Computed values

## A15 Ti3Ir
r2SCAN results
density: 8.91 g/cm³
cohesive energy: 5.91 eV/atom
DOS at EF: 0.93 per eV per atom

## LiMnN (space group P4/nmm)
r2SCAN results
density: 4.13 g/cm³
energy above the lowest-energy combination of other phases: 53 meV per atom
cohesive energy: 3.74 eV/atom

## tricopper diborate (space group P-62m)
r2SCAN results
density: 2.94 g/cm³
energy above the lowest-energy combination of other phases: 141 meV per atom
cohesive energy: 5.20 eV/atom

## LiFe(AsO4)F (space group P-1)
r2SCAN+U results
density: 3.96 g/cm³
energy above the lowest-energy combination of other phases: -17 meV per atom